formula	space group	case	method	remark	surface energy per unit area [J/m²]
ScYN2 (scandium yttrium nitride)	P4/mmm, tetragonal	(110)-oriented surface, thickness t = 14.1 Å	vdW-DF-C09	doubtful: it includes the strain energy of another functional's geometry	1.31
MoCoSi	Pnma	(100) surface, 6.0 Å film	PBE	-	3.03
Nb3B2 (niobium boride)	P4/mbm, tetragonal	(100)-oriented surface, thickness t = 9.2 Å	LDA	doubtful: it includes the strain energy of another functional's geometry	3.61
wurtzite AlP	P63mc	(10-10) surface, 10.0 Å film	PBE	doubtful: it includes the strain energy of another functional's geometry	0.79